Calculated properties

| Formula | Case | Method | Remark | Result |
|---|---|---|---|---|
| OH-terminated m-HfO2(-111) (terminal OH: 2.3 nm⁻², bridging OH: 2.3 nm⁻²) | C atom (in C4H10Al; bonded to 2 H, C and Al; C-C 1.54 Å, C-Al 1.97 Å) of the adsorbed product of the step O-H* + AlEt3 → O-AlEt2* + C2H6, surface coverage 0.76 nm⁻² | r2SCAN ΔSCF on r2SCAN+rVV10 geometries | not checked against measurements; the product may have lower forms | C 1s binding energy minus that of C with bonds to 2 H, C and Al in triethylaluminium vapour -1.07 eV; initial-state part of the C 1s shift (relative to C bonded to 2 H, C and Al in gaseous AlEt3) -0.23 eV; final-state (screening) part of the C 1s shift (relative to C bonded to 2 H, C and Al in gaseous AlEt3) -0.84 eV |
| bare (110)-oriented molybdenum surface | C atom (in C4H12NSi; bonded to 3 H and Si; C-Si 1.91 Å) of reacted SiMe3(NMe2) (split into C4H12NSi (on Mo) and CH3 (on Mo)), surface coverage 0.89 nm⁻² | r2SCAN ΔSCF on r2SCAN+rVV10 geometries | not checked against measurements; other products may be lower | C 1s core-level shift vs. C bound to 3 H and Si in gas-phase DMATMS after adding the work function of the adsorbate-free surface -1.05 eV; initial-state contribution to the C 1s core-level shift relative to C bonded to 3 H and Si in gas-phase SiMe3(NMe2), with the work function of the adsorbate-free surface added 1.76 eV; final-state contribution to the C 1s core-level shift relative to C bonded to 3 H and Si in gas-phase SiMe3(NMe2) (work function of the adsorbate-free surface added) -2.81 eV |
| hydroxylated α-cristobalite SiO2(101) (single silanols, 4.9 OH/nm²) | C atom (in C4H11OSi; bonded to 3 H and Si; one of 2 alike) of the adsorbed product of the step O-H* + SiMe3(OEt) → O-SiMe2(OEt)* + CH4, surface coverage 0.61 nm⁻² | r2SCAN ΔSCF on r2SCAN+rVV10 geometries | not checked against measurements; the product may have lower forms | core-level C 1s binding-energy shift (relative to C bonded to 3 H and Si in gaseous SiMe3(OEt)) 0.32 eV; initial-state part of the C 1s shift (relative to C bonded to 3 H and Si in gaseous SiMe3(OEt)) 0.84 eV; final-state (screening) part of the C 1s shift (relative to C bonded to 3 H and Si in gaseous SiMe3(OEt)) -0.52 eV |
| bare (0001)-oriented ruthenium surface | C atom (in C8H20N2Si; bonded to N and 3 C; C-N 1.48 Å, C-C 1.53 Å) of reacted SiH2(NHtBu)2 (split into C8H21N2Si (on Ru) and H (on Ru)), surface coverage 0.63 nm⁻² | RPBE ΔSCF on r2SCAN+rVV10 geometries | not checked against measurements; other products may be lower; a charge-transfer final state, so the main line may lie higher | core-level C 1s binding-energy shift (relative to C bonded to N and 3 C in gaseous SiH2(NHtBu)2, after adding the adsorbate-free surface's work function) -0.42 eV |
| bare β-Si3N4 (0001) surface | C atom (bonded to H, 2 C and Ru, and to Si of the surface) of intact adsorbed RuCp2, surface coverage 0.67 nm⁻² | r2SCAN ΔSCF on r2SCAN+rVV10 geometries | not checked against measurements; the surface is metastable, as it has a lower form; partly dissociated, with a bond stretched by over 18% | core-level C 1s binding-energy shift (relative to C bonded to H, 2 C and Ru in gaseous RuCp2) 0.79 eV; initial-state part of the C 1s shift (relative to C bonded to H, 2 C and Ru in gaseous RuCp2) 2.19 eV; final-state (screening) part of the C 1s shift (relative to C bonded to H, 2 C and Ru in gaseous RuCp2) -1.40 eV |
| H-terminated Si(111) (one H per top-layer Si atom) | C atom (in C5H9O2; bonded to 2 C and O) of reacted acetylacetone (enol) (turned into C5H9O2 (with H from the slab, on Si)), surface coverage 0.87 nm⁻² | r2SCAN ΔSCF on r2SCAN+rVV10 geometries | not checked against measurements; other products may be lower | C 1s core-level binding energy shift ΔE_B referenced to C bonded to O and 2 C in the free Hacac molecule (1.31, 1.38 and 1.49 Å from its heavy neighbors) -2.09 eV; initial-state part of the C 1s shift (relative to C bonded to O and 2 C in gaseous Hacac, 1.31, 1.38 and 1.49 Å from its heavy neighbours) -0.80 eV; final-state (screening) part of the C 1s shift (relative to C bonded to O and 2 C in gaseous Hacac, 1.31, 1.38 and 1.49 Å from its heavy neighbours) -1.29 eV |
| bare TiN(100) | C atom (bonded to 3 H and Al) of intact adsorbed AlMe2Cl, coverage 0.86 per nm² | PBEsol ΔSCF on r2SCAN+rVV10 geometries | not checked against measurements | C 1s core-level shift with respect to C bound to 3 H and Al in gaseous dimethylaluminum chloride, after addition of the adsorbate-free surface work function -2.71 eV |
| hydroxylated α-Al2O3(0001), with 15.3 bridging OH per nm² | C atom (in a molecule with no bond to the surface; bonded to H and 2 O) of intact adsorbed HCOOH, coverage 0.73 per nm² | r2SCAN ΔSCF on r2SCAN+rVV10 geometries | not checked against measurements; less sure, as electrons probably drifted into a level that the hole pulls down | C 1s XPS chemical shift with respect to C bound to H and 2 O in gas-phase HCOOH -2.05 eV; final-state (screening) part of the C 1s shift (relative to C bonded to H and 2 O in gaseous HCOOH) -1.40 eV |
| SiO2 on the polar faces of 4H-SiC (model 2) | C atom (bonded to 3 Si at 1.99 to 2.00 Å; 0.0 Å from the defect's centre; 0.4 Å into the amorphous SiO2 from the interface at the Si face (0001) of 4H-SiC) at a C dangling bond (backed by three Si, a C adatom over a second-layer C) (charge 0; spin moment 1 μB; 0.4 Å into the amorphous SiO2 from the interface at the Si face (0001) of 4H-SiC) in a stack | r2SCAN ΔSCF on HSE06 geometries | atoms' shifts narrowly missed their lab check; one small model of the interface; the mean of any spin-split line; includes this model's interface dipole | C 1s CLS vs. the mean BE inside defect-free 4H-SiC 0.47 eV |